DFT results

At the r2SCAN on r2SCAN+rVV10 geometries level, a surface O atom (bonded to Si, and to W of the adsorbate; 0.4 Å below the adsorbate-free surface's top heavy atom) beside the adsorbed product of the step O-W(NtBu)2(NMe2)* + H2O → O-W(NtBu)2(OH)* + HNMe2 (earlier: W(NtBu)2(NMe2)2 binds at O-H and loses NMe2 as HNMe2) on (101) surface of α-cristobalite SiO2 with a single-silanol density of 4.9 nm⁻² (surface coverage 0.61 nm⁻²) (remark: the product may have lower forms) shows an atoms-in-molecules (AIM) charge on O in the ground state of -1.42 e and an O Bader charge (core-hole state, incl. hole charge) of -0.83 e.
At the r2SCAN meta-GGA level, an O–Ti defect pair (O_i–Ti_Hf) in monoclinic hafnium oxide (0 charge state, on the oxygen site with 3 hafnium neighbors between 2.04 and 2.14 Å) shows a Bader charge of one O atom 1.2 Å from the defect center of -0.68 e, a Bader charge of one O atom 1.4 Å from the defect center of -0.70 e, a Bader charge of one O atom 1.9 Å from the defect center of -1.31 e, a Bader charge of one O atom 2.1 Å from the defect center of -1.24 e, a Bader charge of one O atom 2.2 Å from the defect center of -1.32 e and a Bader charge of one Hf atom 2.5 Å from the defect center of 2.66 e.